DFT results

- hydroxylated m-HfO$_{2}$($\bar{1}$11) with terminal and bridging OH coverages of 2.3 and 2.3 nm⁻², Sn atom (in C6H18N3Sn; bonded to 3 N, and to 2 O of the surface) of the adsorbed product of the step O-H* + Sn(NMe2)4 → O-Sn(NMe2)3* + HNMe2, coverage 0.76 × 10¹⁴ cm⁻²: HSE06 ΔSCF on r²SCAN+rVV10 geometries (remark: not checked against measurements; the product may have lower forms) core-level Sn 3d5/2 binding-energy shift relative to Sn bonded to 4 N in gaseous Sn(NMe2)4 -0.08 eV